rev-vdW-DF2 run on Zr(CH3)2 adsorbed on Si-terminated ZrSi2(021) (axes c < a < b) finished: d_min(Zr–Si), adsorbate Zr to surface Si = 2.59 Å, nearest-neighbor distance from adsorbate Zr to surface Zr = 3.15 Å, d_min(C–Zr), adsorbate C to surface Zr = 2.71 Å, r_max(Zr–C), adsorbate-internal bonds = 2.25 Å, r_max(C–H), adsorbate-internal bonds = 1.12 Å